Simulation summary

At the G0W0@ωB97X-D3(BJ)//ωB97X-D3(BJ) level, gaseous NbO(OMe) (name: methoxooxoniobium) (remark: not checked against measurements) shows a vertical ionization energy from occupied level 1 (counted from the HOMO, degenerate levels as one) of 7.3 eV, a vertical ionization energy from occupied level 2 (counted from the HOMO, degenerate levels as one) of 7.5 eV, a vertical ionization energy from occupied level 3 (counted from the HOMO, degenerate levels as one) of 10.9 eV, a vertical ionization energy from occupied level 4 (counted from the HOMO, degenerate levels as one) of 11.3 eV, a vertical ionization energy from occupied level 5 (counted from the HOMO, degenerate levels as one) of 11.8 eV and a vertical ionization energy from occupied level 6 (counted from the HOMO, degenerate levels as one) of 12.0 eV.